[r2SCAN] Fe4Ir, (110) film, slab thickness ca. 9 Å, Miller indices {310} in the underlying cubic lattice, Mo substitution at the outermost Fe positions: electronic density of states near the Fermi level (within about 0.2 eV) = 0.699 states/eV per atom, spin polarisation near the Fermi level = -16.70 %, maximum spin magnetic moment on a single atom = 3.013 Bohr magnetons
[HSE06] VPd3 (P63/mmc, hexagonal) (remark: doubtful: the cells may be in different spin or electronic states, so their differences needn't come from the stated change): electronic density of states near the Fermi level (within about 0.2 eV) = 0.502 states/eV per atom, spin polarisation near the Fermi level = 51.48 %, maximum spin magnetic moment on a single atom = 2.088 Bohr magnetons
[HSE06] lithium metal, (0001) film, ≈15 Å thick, Li → Ag substitution at the outermost Li sites: electronic density of states near the Fermi level (within about 0.2 eV) = 0.307 states/eV per atom
[r2SCAN+rVV10] Rh3Sn (I4/mmm, tetragonal), (100) facet, d_slab = 4.0 Å: electronic density of states near the Fermi level (within about 0.2 eV) = 1.500 states/eV per atom
[PBEsol] Sr6RhSb2, (10-10) film, about 8 Å thick (on the ordered crystal's own axes), with Na for the outermost Sr: electronic density of states near the Fermi level (within about 0.2 eV) = 0.454 states/eV per atom
[PBEsol] Ta2Fe3Ga (P63/mmc, hexagonal), (10-10) facet, d_slab = 8.3 Å: electronic density of states near the Fermi level (within about 0.2 eV) = 1.097 states/eV per atom, spin polarisation near the Fermi level = -11.24 %, maximum spin magnetic moment on a single atom = 2.275 Bohr magnetons
[r2SCAN+D3(BJ)-ATM] CaPd2Sn (P63/mmc): electronic density of states near the Fermi level (within about 0.2 eV) = 0.537 states/eV per atom
[HSE06] SrCa2Zn2 (I4/mmm, tetragonal): electronic density of states near the Fermi level (within about 0.2 eV) = 0.754 states/eV per atom
[PBEsol] MgZnIn (P-6m2), (11-20) surface, 11.6 Å film: electronic density of states near the Fermi level (within about 0.2 eV) = 0.398 states/eV per atom
[HSEsol+SOC] PdAu2Al6 (Immm, orthorhombic), (001) facet, d_slab = 19.0 Å: electronic density of states near the Fermi level (within about 0.2 eV) = 0.347 states/eV per atom
[HSE06] Ba3In2Ge2 (Immm): electronic density of states near the Fermi level (within about 0.2 eV) = 0.311 states/eV per atom
[r2SCAN] TiIr2Ga (I4/mmm, tetragonal), (100) facet, d_slab = 4.1 Å: electronic density of states near the Fermi level (within about 0.2 eV) = 0.410 states/eV per atom
[r2SCAN+D3(BJ)-ATM+SOC] SrLa5In4 (P4/mmm, tetragonal), (110) facet, d_slab = 11.0 Å: electronic density of states near the Fermi level (within about 0.2 eV) = 1.064 states/eV per atom
[r2SCAN] NbTi5C6 (C2/m), (010) surface, 9.2 Å film: electronic density of states near the Fermi level (within about 0.2 eV) = 0.362 states/eV per atom
[OFR2] TaRu3Ge2 (P4/mmm, tetragonal), (101) facet, d_slab = 11.4 Å: electronic density of states near the Fermi level (within about 0.2 eV) = 0.518 states/eV per atom
[PBEsol] HfTaCN (P3m1), (11-20) surface, 6.2 Å film: electronic density of states near the Fermi level (within about 0.2 eV) = 0.544 states/eV per atom